Simulation summary

bare Cu(111) versus amorphous SiO2 with 4.1 F per nm², initial uptake of (cyclopentadienyl)tris(dimethylamido)hafnium with no inhibitor, precursor at 10 Pa / transition-state theory on r2SCAN+rVV10 (no better than guessing on published processes) (remark: this method missed its lab check on sticking probabilities; first steps on ideal surfaces, not a film's selectivity; one patch of a glass that a learned potential made; the limits are for a further step that takes 1 s or no time; the slab has a lower form; this approach missed its lab check on selectivity; uptake on Cu(111) may be too high) / lower limit of log10 of the uptake rate on Cu(111) over that on fluorinated SiO2 (150 °C): 0.1 / lower limit of log10 of the uptake rate on Cu(111) over that on fluorinated SiO2 (250 °C): 1.1 / lower limit of log10 of the uptake rate on Cu(111) over that on fluorinated SiO2 (350 °C): 1.6 / upper limit of log10 of the uptake rate on Cu(111) over that on fluorinated SiO2 (150 °C): 4.5 / upper limit of log10 of the uptake rate on Cu(111) over that on fluorinated SiO2 (250 °C): 7.7 / upper limit of log10 of the uptake rate on Cu(111) over that on fluorinated SiO2 (350 °C): 9.4